DFT results

TaMoSe₂Te₂ (space group P3m1, No. 156), neutral missing molybdenum atom (VMo) (next to 6 Te), periodic cell with 36 atoms / PBEsol (remark: doubtful) / net spin magnetisation per cell 0.000 μ_B / largest single-site spin moment (m_max) 0.000 μ_B
Sc3GeN (space group P4/mbm), (100) surface, 9.1 Å film / r2SCAN+SOC (remark: doubtful: it includes the strain energy of another functional's geometry) / γ_surf 1.42 J/m²
Fe₁₃Co₃ (space group P4/mmm, No. 123), neutral missing cobalt atom (VCo) (site 3 of 3), 32-atom supercell, Co-rich conditions / PBEsol / defect formation enthalpy ΔH_f 2.37 eV
Sc3Hf5N8 (space group R-3m), neutral Sc-on-Hf antisite (site 2 of 3), 32-atom cell, from the pure elements / r2SCAN (remark: doubtful) / defect formation enthalpy ΔH_f -0.84 eV
LuPt₂Si₂ (space group P4/nmm, No. 129) / N12 / DOS within ~0.4 eV of E_F 0.440 states/eV per atom
Cu2CdSiTe4 (space group Fmm2) / r2SCAN / V/N 28.0 Å³ per atom
Cu₇IrAl₈O₁₆ (space group C2/m, No. 12), short dopant–dopant distance / PET-OMat-S (machine-learned potential) / pair interaction energy E_int (negative values indicate attraction) -1.016 eV
Ba4As (space group Pm-3m) / HISS / B_0 17 GPa
Pt₂Au, (0001)-oriented slab, t_film ≈ 14 Å, surface ∥ parent {111}_cubic, outermost Pt → Pd / HSE06 / electron work function 5.26 eV
RbLiSnF6 (space group P312), (11-20) surface, 10.8 Å film / HSE12 (remark: doubtful: it includes the strain energy of another functional's geometry) / γ_surf 0.69 J/m²
NaBa4B3N6 (space group Im-3m), neutral N interstitial, 28-atom cell / r2SCAN+D3(BJ)-ATM / net spin magnetisation per cell 1 μ_B / largest single-site spin moment (m_max) 0.290 μ_B
VIr₈Ni₂ (space group C2/m, No. 12), (100) surface plane, 19.5-Å-thick slab / vdW-DF2 / DOS within ~0.2 eV of E_F 1.051 states/eV per atom